DFT results

Crystal  Case  Functional  Remark  Fourth transition-state free energy with respect to infinitely separated reactants (silicon–nitrogen bond cleavage, 25 °C) [kJ/mol]  Gibbs free energy change from the separated reactants to the product complex at 25 °C [kJ/mol]
SiF3-NHSiF3 + H2O reaction in aqueous solution (Si–N cleavage, silicon nitride cluster model)  extra explicit H2O: 3, medium: pure water, mechanism: associative  LC-ωPBE-D3(BJ)/SMD//B3LYP-D4  this method missed its lab check  -1.7  -25.9